Computed values

MgFeTi₄O₁₀ (Amm2, #38) was studied in a test of r²SCAN+U's magnetic order (no splitting calculated) (remark: not an altermagnet), where its HSE06-calculated average altermagnetic (AM) splitting of opposite-spin bands equals 0.000 eV.